compound; symmetry; system; theory; remark; result
gaseous SiBr3N(CH3)2; -; -; ωB97X-D3(BJ); -; μ 2.57 D
antiparallel bilayer of SnS2 on H-MoTe2 in AbA CbA stacking; -; stacking listed bottom to top, anions in uppercase, layers strained to a common in-plane lattice constant; rev-vdW-DF2; not checked against measurements; "dipole potential step (upper vacuum relative to lower vacuum) -252.7 mV; rigid-layer shear mode frequency 18.6 cm-1; interlayer breathing mode frequency in the rigid-layer approximation 28.6 cm-1"
reaction BH2(OH)(g) + e⁻ → BH2⁺(g) + OH(g) + 2e⁻; -; -; PBE0-D3(BJ)//ωB97X-D3(BJ); not checked against measurements; 0 K thermochemical threshold energy 14.77 eV
Ir(111) whose terrace holds 5.9 Cl atoms per nm²; -; etch step *IrCl3 + *Cl → IrCl4(g) (the Ir is an adatom, and takes Cl from the terrace), in-plane supercell area: 1.02 nm2; RPBE//r2SCAN+rVV10; "not checked against measurements; the open-shell product is less sure"; "energy of reaction with the products at infinite separation 1.87 eV; desorption energy (E_des) of the gas-phase product 1.29 eV; E_des of the product from its lowest-energy adsorbed state found 1.57 eV"
ε-Cu3Sn; Pmmn; with the a axis shorter than b; HSE06; not checked against measurements; "ρ₀λ product along a (constant mean free path approximation) 9.62 ×10⁻¹⁶ Ω m²; b-axis ρ₀λ figure of merit in the constant-mean-free-path approximation 9.73 ×10⁻¹⁶ Ω m²; ρλ along the c axis at constant λ 10.6 ×10⁻¹⁶ Ω m²; ρλ averaged over directions at constant λ 9.96 ×10⁻¹⁶ Ω m²"
W(CO)6(ads) on a-InGaZnO4, OH site density 6.9 /nm²; -; intact molecule, surface coverage 0.86 nm^-2; HSE06-D3//r2SCAN+rVV10; "not checked against measurements; one small patch, and a learned potential made the glass; the surface is metastable, as it has a lower form"; ΔE_ads (negative means binding) -0.83 eV
aqueous [HfF4(OH)2]²⁻; -; octahedral, singlet; ωB97M-V/SMD//B3LYP-D4 with no outer waters; -; "Wiberg bond order of the Hf–F bond 0.56; WBO(Hf–OH) 0.69"
elementary step PH3* → PH2* + H* at the Ni/Si-terminated (111) surface of NiSi; -; -; optB88-vdW//rev-vdW-DF2; the same calculation in rev-vdW-DF2 missed its lab check; "activation energy (E_a) relative to the adsorbed reactant state 0.41 eV; E_a,app (from the gas-phase reactant) -0.37 eV"
pseudomorphic Pd overlayer on Ag(111); -; -; RPBE; the same calculation in r2SCAN+rVV10 missed its lab check on wetting; "average energy per atom to desorb the whole first monolayer as free atoms 2.91 eV; energy per atom to bury the first monolayer beneath the top substrate layer -0.29 eV"
W native oxide, modeled as a-WO3 with 4.1 OH/nm²; -; "reaction [C2H3O2]* + MoO2Cl2 → Cl* + [C2H3O2]MoO2Cl at a full inhibitor layer of acetic acid (bound by AcOH + OH* → C2H3O2* + H2O; 3.4 per nm²), less one molecule per cell,, surface cell area 1.46 nm², p = 10 Pa"; transition-state theory on HSE06-D3(BJ)//r2SCAN+rVV10; "not checked against measurements; from a constrained structure, not a true saddle; one patch of a glass that a learned potential made; with estimated vibrations"; "log10 of the net rate per site in s⁻¹ at 250 °C, ignoring competing reactions -13.1; log10 of the net rate per site in s⁻¹ at 400 °C, ignoring competing reactions -10.3; log10 of the net rate per site in s⁻¹ at 550 °C, ignoring competing reactions -8.4"
acetone adsorbed on Si(100)-(2×1), with one Cl on each dimer atom; -; coverage 0.85 per nm², intact; r2SCAN+rVV10; at best metastable, as a reacted form is lower in r2SCAN+rVV10; min. nonbonded d(O···Cl), O in adsorbate, Cl in surface 3.18 Å
CH3C(CH3)NC(CH3)NC(CH2)CH2(ads) → CH3C(CH2)NC(CH3)NC(CH2)CH2(ads) + H(ads) on the Cu(111) surface; -; -; RPBE//rev-vdW-DF2; not checked against measurements; reaction energy relative to isolated adsorbed species, without coadsorbate interactions 0.55 eV
hydrogenated amorphous silicon carbonitride (SiCN:H) with 21% H (modelled as Si46N32C26H28); -; one CH4 molecule; r2SCAN+rVV10; "not checked against measurements; the glass is a bond-switching model; for the intact gas, which may also react with the glass"; "median E_a for permeation (highest transition state on the easiest route through the glass vs. the free gas, n = 5 cells) 2.90 eV; permeation barrier including zero-point energy, from the gas phase to the top of the easiest path through the glass (median over 5 cells) 3.07 eV"
amorphous multicomponent oxide with In, Ga and Zn cations in a mole ratio of 3:1:2; -; "O atom (bonded to 3 In and 1 Zn; 3.99 Å from the defect) at an O vacancy (charge +2; the missing O was bonded to 2 In, 1 Ga and 1 Zn; nearest metals In at 2.1 Å, In at 2.3 Å, Ga at 2.4 Å, Zn at 2.9 Å and Ga at 3.3 Å)"; HSE06 on r2SCAN geometries; "such values missed their lab check; a learned potential made the glass; includes a lasting rearrangement of the glass; the sign means little, as η is near 1"; ¹⁷O NMR quadrupolar coupling parameter C_Q -2.25 MHz
hydroxylated α-cristobalite SiO2(101) (single silanols, 4.9 OH/nm²); -; "N atom (in C16H36MgN4; bonded to H and 2 C; donating an H bond to O; one of 2 alike) of reacted bis(N,N'-diisopropylacetamidinato)magnesium (turned into C16H36MgN4 (with H2 from the slab, on O)), at a coverage of 0.61/nm²"; HSE06 ΔSCF on r2SCAN+rVV10 geometries; "not checked against measurements; other products may be lower"; core-level N 1s binding-energy shift (relative to N bonded to 2 C and Mg in gaseous Mg(iPr-amd)2) 2.35 eV
adsorbed titanium cluster of 3 atoms on clean RuO2(110); -; putative ground state, reactive adsorption included; RPBE; "the same calculation in r2SCAN+rVV10 missed its lab check; it reacts with the surface, and a lower structure may well be missing; the slab's magnetism may be an artefact"; "average adatom–adatom binding energy per atom of the cluster, isolated-adatom reference (positive = attractive) 1.15 eV; E/atom above the bulk metal -3.92 eV; cluster binding energy per atom with respect to atoms in vacuum (> 0 if bound) 8.73 eV"
a-Si3N4 surface bearing 4.3 NH2 groups and 4.3 NH groups per nm²; -; "reaction N-H* + MoO2Cl2 → N-MoO2Cl* + HCl at a full inhibitor layer of benzotriazole (bound by benzotriazole + NH2* → C6H4N3* + NH3; 3.4 per nm²), less one molecule per cell,, surface cell area 1.16 nm², p = 10 Pa"; transition-state theory on rev-vdW-DF2//r2SCAN+rVV10; "not checked against measurements; its edge-sharing tetrahedra may be unusually reactive; one patch of a glass that a learned potential made; the slab has a lower form; with estimated vibrations"; log10 of the rate constant from the adsorbed state in s⁻¹ at 400 °C 2.2
theta-Al2O3; -; V_Al, ground-state configuration in each charge state; HSE06; "the supercell may bias an open shell's anisotropy; not checked against measurements"; "biaxial strain coefficient of the formation energy ((001) plane, tensile strain positive) in charge state -1, Fermi energy at the valence-band maximum 169 meV/%; dE^f/dε under [100] uniaxial tension, charge state -1, E_F = E_V 9 meV/%"
interstitial O in amorphous In-Zn-O with an In/Zn atomic ratio of 5/1; -; peroxo species when q = 0, r(O–In) = 2.19, 2.20, 2.64 Å and, for the partner atom, r(O′–In) = 2.13, 2.29 Å; HISS; "a learned potential made the glass; not checked against measurements, and a related check on crystals missed; a single hole may be bound too weakly; one site in one model; includes a lasting rearrangement of the glass"; "(0/-1) level's depth below the conduction band minimum 0.21 eV; (0/-1) level relative to the valence band maximum 2.59 eV"
C in place of Si close to the boundary between the SiO2 film and the 4H-SiC(1-100) substrate; -; 1.1 Å into the 4H-SiC from interface 1, at a site bonded to 3 C + 1 O; TASK; "one site in one model; one charge is only metastable; the same calculation in HSE06 missed its lab check"; "E(+1/0) − E_V in terms of the 4H-SiC valence band edge -0.38 eV; E(0/-1) − E_V in terms of the 4H-SiC valence band edge 2.99 eV; E(0/-2) − E_V in terms of the 4H-SiC valence band edge 3.01 eV; E(-1/-2) − E_V in terms of the 4H-SiC valence band edge 3.03 eV"
Li2MgTl; Fm-3m; r2SCAN-optimized geometry; LAK + Boltzmann transport with a constant mean free path; the same calculation in r2SCAN missed its lab check; "single-band carrier concentration at 295 K from the absolute value of the mean R_H 7.62 ×10²² cm⁻³; Hall mobility per nm of mean free path at 295 K 0.718 cm²/(V s)"
amorphous HfO2 with 6.7 OH per nm²; -; "reaction O-H* + Hf(NMe2)4 → O-Hf(NMe2)3* + HNMe2 (Hf(NMe2)4 = tetrakis(dimethylamido)hafnium) at a full inhibitor layer of methanesulfonic acid (bound by MeSO3H + OH* → CH3SO3* + H2O; 4.2 per nm²), less one molecule per cell,, 1.19 nm² cell"; ωB97M-V//r2SCAN+rVV10; "not checked against measurements; an unconfirmed saddle; one patch of a glass that a learned potential made; the reference layer relaxed to a lower form"; "ΔE_TS (vs. separated reactants) -0.83 eV; activation energy from the adsorbed state 0.17 eV; ΔE_TS = E_TS(with inhibitor) − E_TS(without inhibitor), best site on each surface 1.29 eV"
clean gold (111) surface; -; ordered monolayer of the thiol C8H18S (R-SH → RS* + ½ H2, R = octyl); rev-vdW-DF2; "not checked against measurements; without the metal adatoms that real thiolates bind; without the herringbone reconstruction; a small difference, which magnifies errors"; "energy change per molecule added on taking the packing density from 3.92 to 4.58 per nm² (negative if energy is released) -1.2 eV; energy change per molecule added on taking the packing density from 4.58 to 5.49 per nm² (negative if energy is released) -0.3 eV"
diamond-cubic Ge; Fd-3m; Ga_Ge, defect charge -1, concentration 1e20 cm⁻³, carrier-phonon scattering not included; PBEsol (partly with r2SCAN force constants) + T-matrix and Boltzmann transport; "the same calculation in r2SCAN missed its lab check on dopants that give free carriers; the host's gap nearly or wholly closes in this functional"; "lattice thermal conductivity (T = 300 K, boundary mean free path Λ_b = 20 nm) 7.02 W/mK; lattice thermal conductivity (T = 300 K, boundary mean free path Λ_b = 100 nm) 15.0 W/mK; lattice thermal conductivity (T = 300 K, boundary mean free path Λ_b = 1000 nm) 27.9 W/mK"
La4As3; I-43d; r2SCAN-optimized geometry; r2SCAN with spin–orbit coupling + Boltzmann transport with a constant relaxation time; "the same calculation in r2SCAN missed its lab check on Hall coefficients for a constant mean free path; without dispersion, so weakly bound layers or chains may lie too far apart; the mean Hall coefficient's sign depends on the scattering that is assumed"; low-field ordinary Hall constant at 295 K (positive if hole-like) 2.81 ×10⁻¹⁰ m³/C
an isolated pair of neutral Br and I atoms; -; lowest electronic state found, relative to the separate atoms; scalar-relativistic LDA; not checked against measurements; "pair potential V(r) at r = 2.2 Å -2.377 eV; pair potential V(r) at r = 2.4 Å -3.013 eV"
hydroxylated m-ZrO2(-111) [4.5 bridging OH nm⁻², 0.8 OH nm⁻² → F]; -; reaction OH(surface) + 1/2 F2(g) → F(surface) + 1/2 O2(g) + 1/2 H2(g), in-plane supercell area: 1.33 nm2; r2SCAN+rVV10; not checked against measurements; mean differential reaction energy over the range from zero to this coverage -0.88 eV
lone aluminum adatom at an A step on Al(111) whose edge has germanium in every second site; -; -; r2SCAN+rVV10; "the adatom is metastable, as it's lower once it enters or rearranges the surface; the added element's arrangement is assumed"; "closest Al contact distance at the base of the step 2.67 Å; Hirshfeld local magnetic moment magnitude at the bottom of the step 0.00 μB"
gas-phase reaction NbF4(OMe) → NbF4 + OMe; -; -; PBE0-D3(BJ); -; "Nb-O bond distance to the departing ligand in the reactant complex 1.845 Å; Σ(Wiberg-Mayer bond orders) to the leaving ligand 1.09; inverse compliance constant of the breaking bond 491 N/m; Bader charge of the leaving ligand in the reactant -0.48 e; bond snapping energy (electronic, unrelaxed fragments) 475 kJ mol⁻¹"
ordered Hf0.5Zr0.5O2; Pc; La_Hf, ordered alloy, ground-state structure in each charge state; r2SCAN; not checked against measurements; "V_rel (q = -1, E_F = VBM) 14.8 Å3; V_rel (q = -1, E_F = CBM) 12.8 Å3; biaxial strain coefficient of the formation energy ((001) plane, tensile strain positive) in charge state -1, Fermi energy at the valence-band maximum -263 meV/%; dE^f/dε under [100] uniaxial tension, charge state -1, E_F = E_V -56 meV/%"
amorphous multicomponent oxide with In, Ga and Zn cations in a mole ratio of 3:1:1; -; "O atom (bonded to 2 In and 1 Ga; to 3 In and 1 Ga without the defect; 2.33 Å from the defect) at an O vacancy (charge 0; the missing O was bonded to 2 In and 1 Ga; nearest metals Ga at 1.6 Å, In at 1.9 Å, In at 2.6 Å, In at 3.5 Å and In at 3.7 Å)"; r2SCAN; "such values missed their lab check; a learned potential made the glass; it may ionize in a larger cell"; "¹⁷O NMR quadrupolar coupling parameter C_Q 3.92 MHz; EFG asymmetry parameter η 0.28"
amorphous multicomponent oxide with In, Ga and Zn cations in a mole ratio of 4:1:1; -; "O atom (bonded to 3 In; 3.25 Å from the defect) at an O vacancy holding one H (charge -1; as H on metal; the missing O was bonded to 4 In; nearest metals Ga at 1.7 Å, In at 1.7 Å, In at 1.8 Å, In at 3.2 Å and Zn at 3.6 Å)"; r2SCAN; "not checked against measurements; a learned potential made the glass; it may ionize in a larger cell; metals trap two of the electrons, and in HSE06 such forms are almost never as stable as charge +1; without the cell's charged background, about 0.2 eV higher per unit of positive charge; with the core hole its sign may differ"; "initial-state O 1s core-level shift (CLS) from the mean O binding energy in the defect-free film -0.47 eV; O 1s binding energy shift in the initial-state approximation, relative to the same atom without the defect -0.07 eV"